GFN1-xTB (tight binding) run on In4Ga2P5As [P3m1] (remark: without LO-TO splitting) finished: top zone-centre optical mode = 371 cm^-1